Calculated properties

We ran r2SCAN with half a core hole on an O atom (neighbours Ga at 1.84 Å (which has 5 O), Ga at 1.87 Å (5 O), In at 2.09 Å (4 O)) in amorphous InGaZnO4 of low density (4.75 g/cm³) (defect-free, quenched sample 7, 1 eV broadening, energy scale calibrated to ZnO's measured peak) (remark: not checked against measurements; a learned potential made the glass) and found that its peak cross-section of the O K-edge absorption (1st of 3 peaks) is 1.15 Mb, its peak cross-section of the O K-edge absorption (2nd of 3 peaks) is 0.85 Mb and its peak cross-section of the O K-edge absorption (3rd of 3 peaks) is 0.66 Mb.
We ran r2SCAN with a full core hole on an O atom (neighbours Ga at 1.86 Å (which has 4 O), Ga at 1.88 Å (5 O), Ga at 2.10 Å (5 O)) in amorphous In-Ga-O with In:Ga = 1:5 (defect-free, melt-quenched sample 2, broadened by 1 eV, energy scale aligned to the experimental peak of ZnO) (remark: not checked against measurements; a learned potential made the glass) and found that its peak cross-section of the O K-edge absorption (1st of 3 peaks) is 1.37 Mb, its peak cross-section of the O K-edge absorption (2nd of 3 peaks) is 0.74 Mb and its peak cross-section of the O K-edge absorption (3rd of 3 peaks) is 0.49 Mb.
When an O atom (of a hydroxyl; neighbours Ga at 1.92 Å (which has 4 O), In at 2.17 Å (6 O), In at 2.46 Å (6 O); H at 0.998 Å; 1.0 Å from the defect) at interstitial H (charge +1; as a hydroxyl; nearest metals Ga at 2.5 Å, In at 2.6 Å, Ga at 2.6 Å, In at 2.7 Å and In at 2.8 Å) in non-crystalline In–Ga–Zn oxide with [In]:[Ga]:[Zn] = 3:2:1 (1 eV broadening, energies calibrated against the measured ZnO peak) is calculated with r2SCAN with a full core hole (remark: not checked against measurements; a learned potential made the glass), the peak cross-section of the O K-edge absorption (the only peak) is 1.56 Mb.
We ran r2SCAN with a full core hole on an O atom (neighbours In at 2.10 Å (which has 6 O), In at 2.19 Å (6 O), In at 2.34 Å (6 O), In at 2.38 Å (6 O)) in amorphous In-Ga oxide (In:Ga = 2:1) (defect-free, quenched sample 7, 1 eV broadening, energy scale calibrated to ZnO's measured peak) (remark: not checked against measurements; a learned potential made the glass) and found that its peak cross-section of the O K-edge absorption (1st of 3 peaks) is 1.17 Mb, its peak cross-section of the O K-edge absorption (2nd of 3 peaks) is 0.80 Mb and its peak cross-section of the O K-edge absorption (3rd of 3 peaks) is 0.64 Mb.